Calculated properties

Calculations on a (20-1) slab of CuSbTe (space group C2/m, no. 12) with r2SCAN+rVV10 yield a surface energy of 0.32 J/m2.

With the study of doping limits (r2SCAN, against HSE06's band edges), we obtain for LiGe3P3 (space group Pbam, no. 55) a p-type doping limit above the valence-band top of 0.31 eV and a n-type doping limit below the conduction-band bottom of 0.45 eV.

Calculations on Ti3CP (space group Cmcm, no. 63) with r2SCAN yield a net magnetic moment of 0.00 μB/atom.

Calculations on Mg4VN4 (space group P-1) with r2SCAN+rVV10 yield a largest atomic moment of 0.25 μB, a magnetisation of 0.00 T and a lead of parallel spins over the best other order of -16 meV per magnetic atom.

With r2SCAN, we obtain for PrAuAl2 (space group R-3m, no. 166) a density of 7.95 g/cm³, an energy above competing phases of 74 meV/atom and a states at Fermi level of 0.58 per eV per atom.

With HSE06, we obtain for Ba6Ga2O8(O2) (space group I4/m, no. 87) (carriers: electrons) a least vertical distance from the electrons' band to the next, near its edge, in HSE06, up to 5 eV of 1.69 eV.

With r2SCAN, we obtain for Ga4Al2O9 (space group P-3c1, no. 165) an elongation of the equilibrium shape of 1, a flatness of the equilibrium shape of 1.31, a mean surface energy of the equilibrium shape of 1.55 J/m² and a formation energy of a 5 nm particle of -2.349 eV per atom.

Calculations on Sr8Sb5I (space group I-4, no. 82) with r2SCAN+rVV10 yield a bulk modulus of 34 GPa.